Simulation summary

We ran RPBE on interstitial H at the (10 -6 -4 1)/(8 -6 -2 -9) asymmetric grain boundary (70°) of hcp Ru (site 1 of 112, sorted from most to least stable with an ML potential, 0.99 solute atoms nm⁻²) (remark: not checked against measurements) and found that its energy of segregation from the most favorable bulk Ru site (negative for exothermic segregation) is -0.36 eV.